{"formula": "zinc-blende aluminum phosphide", "case": "Cu_{Al} defect", "xc": "r2SCAN meta-GGA", "copper Bader net charge at a total defect charge of -2 [e]": 0.28}
{"formula": "CuCl (110)", "case": "top Cu atom (originally bonded to 3 Cl) carrying 1 N2H4, lateral cell area of 1.60 nm²", "xc": "r2SCAN+rVV10", "remark": "the whole slab distorted, so it may not be the real surface", "q_Bader(Cu) [e]": 0.62, "Q_Bader(ligands, total) [e]": 0.14, "distance the Cu atom is displaced outwards [angstrom]": 0.44, "shortest Cu-surface bond distance, d_min [angstrom]": 2.21, "remaining back-bond count of the Cu atom to the surface": 3}
{"formula": "GaAl3P4", "sg": "P-43m", "case": "Cu on Al's site, an ordered alloy", "xc": "r2SCAN meta-GGA", "copper Bader net charge at a total defect charge of +1 [e]": 0.40, "copper Bader net charge at a total defect charge of -2 [e]": 0.27}
{"formula": "luzonite Ga3AlAs4", "case": "Cu_{i} defect, ordered phase of the alloy", "xc": "r2SCAN meta-GGA", "remark": "the guest may have taken a host atom's site", "copper Bader net charge at a total defect charge of -1 [e]": 0.16}